Calculated properties

r2SCAN gives Ga₂CuPdBa (space group No. 129) a plasma frequency ω_p of 4.53 eV, a root mean square (RMS) electron velocity on the Fermi surface of 6.05 ×10⁵ m/s, a ρ_0λ product of 15.6 ×10⁻¹⁶ Ω m², a smallest intraband plasma frequency of 3.18 eV, a highest plasma frequency ω_p in any direction of 5.07 eV and a resistivity × MFP along the best axis of 12.5 ×10⁻¹⁶ Ω m². r2SCAN+rVV10 gives ThCdI₆ (space group No. 162) a calculated minimum vertical band gap in the presence of SOC of 2.66 eV.